DFT results

| Crystal | Space group | Case | Method | Remark | Result |
|---|---|---|---|---|---|
| tetragonal Co1 Fe1 Si2 Sr1 | I-4m2, No. 119 | (100) surface plane, 7.9 Å slab | HISS | doubtful | work function Φ 3.76 eV |
| YIrGa | Pnma | (001) surface, 15.4 Å film | SCAN+rVV10 | - | work function Φ 3.05 eV |
| stannite Cu2ZnSnSe4 | - | bismuth on the copper site, 1 out of 10 | DFT (r2SCAN) | doubtful | substitutional energy 2.14 eV |
| tetragonal Cl4 O1 W1 | I4, No. 79 | tantalum on the tungsten site, 1 out of 5 | SCAN | doubtful: it includes the strain energy of another functional's geometry | substitutional energy -1.09 eV |
| orthorhombic Ba2 Lu2 O5 | Ima2, No. 46 | neutral barium vacancy, supercell of 36 atoms | DFT (r2SCAN) | doubtful | total spin magnetic moment of the cell 0.333 μ_B; maximum local spin moment 0.146 μ_B |
| monoclinic ordered Ge0.75Si0.25 | P21/m, No. 11 | (001) surface plane, 13.0 Å thick hydrogen-passivated film | SG4 | - | E_vac − E_VBM 4.17 eV |
| rhombohedral Au4 Ca1 Mg1 Y2 | R-3m, No. 166 | cadmium on the calcium site, 1 out of 4 | M06-SX | - | electronic density of states near the Fermi level (within about 0.4 eV) 0.398 states/eV per atom |
| tetragonal ordered MgIn0.75Ga0.25 | P4/mmm, No. 123 | (110) surface plane, 9.1 Å slab | hybrid DFT (HSE06) | - | work function Φ 3.96 eV |
| TiCu2 | - | (10-10) film, about 7 Å thick, with Co for the outermost Cu | DFT (PBEsol) | - | average nearest-neighbor distance ⟨dNN⟩ 2.406 Å; distance between the outermost atomic planes 5.850 Å; distance from a substituted site to the nearest host atom in the film 2.353 Å |
| monoclinic Al1 Fe1 Ni4 | C2/m, No. 12 | (100) surface plane, 15.2 Å slab | hybrid DFT (HSE06) | - | calculated E_gap 0.00 eV |
| monoclinic Ir1 Si1 | P21/c, No. 14 | (100) surface plane, 4.2 Å slab | hybrid DFT (HSE06) | - | electronic density of states near the Fermi level (within about 0.2 eV) 0.165 states/eV per atom |
| MgHfPtZn | F-43m | (110) surface, 4.5 Å film | DFT (r2SCAN) | - | work function Φ 4.11 eV |
| S4 Se2 Sn3 | - | two-dimensional (2D) nanosheet | DFT (LDA) | - | E_vac − E_VBM 6.41 eV |
| orthorhombic As5 Cs2 Mg2 P1 Zn6 | Fmm2, No. 42 | - | r²SCAN-L | - | directionally averaged hole effective mass (harmonic mean) 0.352 mₑ |
| rock-salt CrN | Fm-3m, No. 225 | platinum on the chromium site, 1 out of 16 | r²SCAN+rVV10 | not the ground state | substitutional energy 4.15 eV |
| tetragonal Ni1 Ti2 W1 | P4/mmm, No. 123 | - | DFT (r2SCAN) | - | a-axis lattice constant 3.113 Å; c-axis length 6.066 Å |